Within hybrid DFT (HSE06), Cu<sub>2</sub>GeTe<sub>2</sub>Se (Imm2) is found to have a theoretical E<sub>g</sub> of 0.00 eV.
HfMgLa<sub>2</sub>O<sub>6</sub> (R-3) was studied in hybrid DFT (HSE06), where its theoretical E<sub>g</sub> equals 6.31 eV.
Within optB86b-vdW, Bi<sub>4</sub>Pt<sub>2</sub>Li (R-3m) is found to have a theoretical E<sub>g</sub> of 0.00 eV.
Al<sub>2</sub>InNaTe<sub>4</sub> (I422) was studied in DD-r²SCANH with spin-orbit coupling, where its theoretical E<sub>g</sub> equals 2.35 eV.
Within DD-r²SCANH with spin-orbit coupling, CdBeGe<sub>2</sub>P<sub>4</sub> (I-4) is found to have a theoretical E<sub>g</sub> of 1.69 eV.
Within hybrid DFT (HSE06), AlInAg<sub>2</sub>Te<sub>4</sub> (I-4) is found to have a theoretical E<sub>g</sub> of 1.52 eV.
BaPdS2 (Cmcm) was studied in DFT (r2SCAN), where its theoretical E<sub>g</sub> equals 0.43 eV.
PdSrBa<sub>2</sub> (Immm) was studied in DFT (r2SCAN), where its theoretical E<sub>g</sub> equals 0.00 eV.
Ba<sub>7</sub>BiO<sub>16</sub> (P1) was studied in PBE0, where its theoretical E<sub>g</sub> equals 2.63 eV.
V<sub>16</sub>Ni<sub>4</sub>ZnCu<sub>3</sub>O<sub>48</sub> (C2) was studied in hybrid DFT (HSE06), where its theoretical E<sub>g</sub> equals 3.44 eV.
Within r²SCANh, Sn3GeO5 (P21) is found to have a theoretical E<sub>g</sub> of 2.40 eV.
Within r²SCAN+rVV10, CdSnF6 (R-3) is found to have a theoretical E<sub>g</sub> of 4.82 eV.
W<sub>12</sub>SnZn<sub>11</sub>O<sub>48</sub> (C2) was studied in G0W0 with spin-orbit coupling, where its theoretical E<sub>g</sub> equals 2.12 eV.
Within hybrid DFT (HSE06), CdGeN<sub>2</sub> (cadmium germanium nitride) (Pna2<sub>1</sub>) is found to have a theoretical E<sub>g</sub> of 2.24 eV.
Within DFT (r2SCAN), LaAuGe (P63mc) is found to have a theoretical E<sub>g</sub> of 0.00 eV.
AuZn<sub>16</sub>Ag<sub>7</sub>B<sub>8</sub>O<sub>32</sub> (I-42m) (no spin) was studied in r²SCANh, where its theoretical E<sub>g</sub> equals 1.46 eV.